## the reaction cyclo[C(CHC)CHCHCHCHCH]* → cyclo[C(CC)CHCHCHCHCH]* + H* on Ru(10-15)
optB88-vdW//rev-vdW-DF2 results
remark: not checked against measurements
reaction energy with each species adsorbed separately: 0.13 eV

## clean (110) surface of molybdenum, reaction InMe3 → InMe2* + Me* (InMe3 = trimethylindium) at a full inhibitor layer of (dimethylamino)trimethylsilane (bound by SiMe3(NMe2) → SiC5H14N* + ½ H2; 2.0 per nm²), 1.54 nm² cell
rev-vdW-DF2//r²SCAN+rVV10 results
remark: not checked against measurements; other bonds change too; the inhibitors move aside, over an unknown barrier
ΔE_rxn (separated reactants → adsorbed products): -1.80 eV

## reaction SiH2N(C(CH3)(NCH3))(CH3)* → Me-amd* + SiH2* on Sc/Si-terminated ScSi(010) (axes c < a < b), Me-amd: N,N'-dimethylacetamidinate
optB88-vdW//rev-vdW-DF2 results
remark: not checked against measurements; the program warned about an electronic state
reaction energy with each species adsorbed separately: -0.85 eV

## amorphous SiO₂ with Si-bound CH₃ groups at an areal density of 4.1 nm⁻², reaction HfCp(NMe2)3 → Hf(C5H5)(NMe2)2* + NMe2* (opening one of the surface's Si-O bonds; HfCp(NMe2)3 = (cyclopentadienyl)tris(dimethylamido)hafnium), 1.45 nm² cell
HSE06-D3(BJ)//r²SCAN+rVV10 results
remark: not checked against measurements; may include the release of crowding strain; one patch of a glass that a learned potential made; the slab may have a lower form
ΔE_rxn (separated reactants → adsorbed products): -0.51 eV

## surface decomposition of CH₃C(CH₃)NCHC* to CH₃C(CH₂)NCHC* + H* on the Si termination of CoSi₂(111)
optB88-vdW//rev-vdW-DF2 results
remark: not checked against measurements
reaction energy with each species adsorbed separately: 0.37 eV

## surface reaction Ir(CH₂CHCH₂)* + H* = Ir* + CH₃CHCH₂* on the (111) facet of Ir
RPBE//rev-vdW-DF2 results
remark: this method puts whole depositions too far uphill
reaction energy with each species adsorbed separately: 1.24 eV

## β-Si₃N₄(0001) slab carrying 6.0 OH and 6.0 NH surface groups per nm², reaction Ru(PhEt)(Et-chd) → Ru(PhEt)* + Et-chd (Ru(PhEt)(Et-chd) = (1-ethyl-1,4-cyclohexadiene)(ethylbenzene)ruthenium), 1.50 nm² cell
ωB97M-V//r²SCAN+rVV10 results
remark: not checked against measurements; the slab has a lower form
overall reaction energy, separated reactants to separated products: 2.01 eV

## amorphous HfO₂ with 6.7 OH per 100 Å² of surface, reaction [C4H9O3P]H* + MoCl5 → [C4H9O3P]MoCl4* + HCl at a full inhibitor layer of butylphosphonic acid (bound by BuPO3H2 + OH* → PC4H10O3* + H2O; 3.3 per nm²), less one molecule per cell,, 1.19 nm² cell
optB88-vdW//r²SCAN+rVV10 results
remark: not checked against measurements; one patch of a glass that a learned potential made
overall reaction energy, separated reactants to separated products: -0.25 eV

## step in which adsorbed CCCH₂O and adsorbed O react to give adsorbed CCCHO and adsorbed OH on Cu(111)
optB88-vdW//rev-vdW-DF2 results
remark: not checked against measurements
reaction energy with each species adsorbed separately: -0.33 eV

## step Ni(CH₃N(CH₂)CH₂CH₂N(CH₃)CH₃)* → Ni* + CH₃N(CH₂)CH₂CH₂N(CH₃)CH₃* on the Al/Ni-terminated NiAl(110) surface
optB88-vdW//rev-vdW-DF2 results
remark: this method puts whole depositions too far uphill
reaction energy with each species adsorbed separately: 0.56 eV

## surface reaction NH₃_ads → NH₂_ads + H_ads on Rh(111) with 3.0 × 10¹⁴ cm⁻² of preadsorbed CH₂CHCH₂, 1.01 nm² cell
optB88-vdW//rev-vdW-DF2 results
remark: not checked against measurements
reaction energy with each species adsorbed separately: 0.07 eV

## the reaction NH* → H* + N* on Ni/Si-terminated NiSi(010) (axes b < a < c)
r²SCAN+rVV10//rev-vdW-DF2 results
remark: not checked against measurements
reaction energy with each species adsorbed separately: 0.10 eV

## a-SiCN:H (21 at.% H, Si₄₆N₃₂C₂₆H₂₈), reaction Si-N + NH3 → Si-NH2 + H-N of one molecule with one Si-N bond, at one 1.86 Å bond picked as typical, with the attacked Si bonded to 2 N and 2 C, and the leaving N to 3 Si at angles of 117° and 128° to the bond
PBE0-D3(BJ) on r²SCAN+rVV10 geometries results
remark: the same calculation in r2SCAN+rVV10 missed its lab check on reaction energies; the glass is a bond-switching model; other bonds change too; this glass's gap and easiest reactions may be those of defects; counted from a lower form of the glass
energy of reaction from the separated gas molecule and glass, negative when energetically favored: 0.91 eV

## reaction TiN* → Ti* + N* on N/Ti-terminated TiN(100)
r²SCAN+rVV10//rev-vdW-DF2 results
remark: this method puts whole depositions too far uphill
reaction energy with each species adsorbed separately: 3.18 eV

## Si(100)-(2×1), with one H on each dimer atom, etch step F2(g) → F (on a further Si) + F (on the site's own Sn and its neighbour Si), with the surface's Sn-Si parted (the first reaction of F2 near the Sn-Si back bond of (*Si)2(*SiH)SnH; Sn in place of the reacting Si atom), 1.18 nm² cell
HSE06-D3(BJ)//r²SCAN+rVV10 results
remark: not checked against measurements
ΔE (separated reactants → product): -5.85 eV

## clean (110) surface of tungsten, reaction Hf(OtBu)4 → C16H35HfO4* + H* (by C-H scission; Hf(OtBu)4 = tetrakis(tert-butoxo)hafnium) at a full inhibitor layer of ethanol (bound by EtOH → C2H5O* + ½ H2; 6.7 per nm²), 1.48 nm² cell
rev-vdW-DF2//r²SCAN+rVV10 results
remark: not checked against measurements; a product has no bond to the surface, and might desorb
ΔE_rxn (separated reactants → adsorbed products): 1.32 eV